DFT results

TiSi2 (P21/m, no. 11) | AM05 | N(E) within ~0.4 eV of E_F 0.278 states/eV per atom